Simulation summary

[r²SCAN] monoclinic ordered Sc0.75In0.25N [C2/m], C2/m-ordered, unlike-pair fraction 42%: formation energy from the elements = -1.62 eV per atom
[GGA-PBE] orthorhombic PbGeO4 [Cmmm]: formation energy from the elements = -1.13 eV per atom
[GGA-PBE] tetragonal Hf2PbCaO6 [P4/mmm] (remark: doubtful: it includes the strain energy of another functional's geometry): formation energy from the elements = -2.87 eV per atom
[r²SCAN] tetragonal AlScLu2O6 [I4/m] (remark: doubtful: it includes the strain energy of another functional's geometry): formation energy from the elements = -3.58 eV per atom
[LDA] orthorhombic ordered W0.25Mo0.75C [Pmm2] (remark: doubtful: it includes the strain energy of another functional's geometry): formation energy from the elements = -0.23 eV per atom
[GGA-PBEsol] tetragonal NiNd2O4 [I4/mmm]: formation energy from the elements = -2.73 eV per atom
[MACE-MPA-0 (machine-learned potential)] rhombohedral Bi2LiRbO6 [R3]: formation energy from the elements = -1.21 eV per atom
[rev-vdW-DF2] orthorhombic ordered Ga0.25In0.75Sb [Amm2]: formation energy from the elements = -0.08 eV per atom
[PET-OMAD-S (machine-learned potential)] orthorhombic K2Se3 [Pnma]: formation energy from the elements = -0.81 eV per atom
[GGA-PBEsol] Ba2ScNbO6 [Pmm2]: formation energy from the elements = -3.22 eV per atom
[PET-OMat-S (machine-learned potential)] hexagonal Al6CuIr [P-6m2]: formation energy from the elements = -0.30 eV per atom
[GGA-PBE] monoclinic HgCdSn2Te4 [Cm] (remark: doubtful: it includes the strain energy of another functional's geometry): formation energy from the elements = -0.20 eV per atom